| crystal | symmetry | theory | imaginary part of the interband dielectric function at 0.5 eV | imaginary part of the interband dielectric function at 0.75 eV | imaginary part of the interband dielectric function at 1 eV | imaginary part of the interband dielectric function at 1.25 eV | imaginary part of the interband dielectric function at 1.5 eV | imaginary part of the interband dielectric function at 2 eV |
|---|---|---|---|---|---|---|---|---|
| AuPdHf | P4/nmm | r²SCAN | 22 | 13 | 9.4 | 9.8 | 8.5 | 11 |
| Ba₆Ge₂ON | Fm3̄m | r2SCAN+rVV10 | 7.4 | 3.0 | 1.3 | 3.6 | 5.2 | 7.1 |